First-principles data

CaPd2Au4 (I4/mmm); PBEsol; density of states within about 0.4 eV of the Fermi level 0.374 states/eV per atom